Nb2NiZn3 (P6_3/mmc, No. 194) by r2SCAN => density of states at the Fermi energy 0.67 per eV per atom